Task: estimate the r2SCAN+D3(BJ) result for MoWS2Se2 (P-6m2) (-1% isotropic strain within the (0001) plane).
Answer: lowest zone-center optical phonon frequency (negative if imaginary) 28.52 cm-1

Task: estimate the MACE-MPA-0 (machine-learned potential) result for AlIn5Cu3 (P3m1).
Answer: lowest zone-center optical phonon frequency (negative if imaginary) 40.62 cm-1

Task: estimate the SevenNet-0 (machine-learned potential) result for SiCO4 (P2) (+3% biaxial strain in the (001) plane).
Answer: lowest zone-center optical phonon frequency (negative if imaginary) 82.78 cm-1

Task: estimate the EAM (force field) result for Ni3PtFe3 (R3m).
Answer: lowest zone-center optical phonon frequency (negative if imaginary) 39.69 cm-1

Q: What does SevenNet-0 (machine-learned potential) give for Sn2Cu3Co3 (Pmm2)?
A: The lowest zone-center optical phonon frequency (negative if imaginary) is 82.67 cm-1.

Q: What does DFT-PBE give for ordered AlP0.5As0.5 (R3m) (-1.2% isotropic strain within the (0001) plane)?
A: The lowest zone-center optical phonon frequency (negative if imaginary) is 91.23 cm-1.

Task: estimate the PET-MAD-S 1.6 (machine-learned potential) result for CdYRbN2 (P-4m2).
Answer: lowest zone-center optical phonon frequency (negative if imaginary) 48.14 cm-1

Task: estimate the PET-OMAD-S (machine-learned potential) result for a sheet of GeSnSe4 (+1.6% biaxial strain in its plane).
Answer: lowest zone-center optical phonon frequency (negative if imaginary) 62.55 cm-1